Computed values

IrPdAg₂F₈ (010) [#2] (Ag termination above F) was studied in r2SCAN, where its moment within spheres of topmost atoms (Ir) equals 0.46 μB.

A random alloy of In2V0.5Ti0.5O5 [Pnma] was studied in r2SCAN+U, where its volume equals 11.8 Å³ per atom.

V_Li[0] in ZnSmPmLi [#99] (lithium-rich environment) was studied in r2SCAN, where its unrelaxed formation energy equals 0.82 eV and its change of net moment without 4f moments equals 0.4 μB.

Within r2SCAN, MgSrSbF (101) [#129] (Sb termination above MgF, from the bulk band edges) is found to have an ionization potential of 4.99 eV.